First-principles data

Al5Pt4Ni in #156 | PBEsol+DMFT | largest persistent d-electron local moment in the paramagnet: 0.040 Bohr magnetons | maximum equal-time d-shell moment: 0.940 Bohr magnetons | quasiparticle mass renormalization: 1.025
ordered In0.5Ga0.25Al0.25N in #38, +1% uniaxial strain along [100] | HSE06 | photon energy at which the absorption coefficient reaches 10 μm⁻¹: 3.567 eV | reflectance R at λ = 589 nm: 18.66 % | optical constant n at 589 nm: 2.514 | extinction coefficient at 589 nm: 0.120 | optical constant n at 193 nm: 2.654 | extinction coefficient at 193 nm: 0.833
TiNb4C4 in #87 | MACE-MPA-0 (machine-learned potential) | volume per atom: 12.3 A^3/atom
Lu6Se5 in C2/m, on the lattice of Sc6Se5 | PET-MAD-S 1.6 (machine-learned potential) | VRH shear modulus G: 58.74 GPa | Young's modulus (Voigt–Reuss–Hill average): 151.3 GPa | Poisson's ratio (Voigt–Reuss–Hill average): 0.287 | longitudinal sound velocity vl (polycrystalline): 4.365 km/s | transverse wave speed cT in a polycrystalline solid: 2.384 km/s | Debye temperature from elastic constants: 286.4 K